Simulation summary

In2AgAuNi in P3m1 was studied in DFT-PBEsol, where its DOS near EF (about ±0.4 eV) equals 0.495 states/eV per atom.
Within hybrid DFT (HSE06), Al6CuNi2Pt3 in P2/m is found to have a DOS near EF (about ±0.4 eV) of 0.247 states/eV per atom.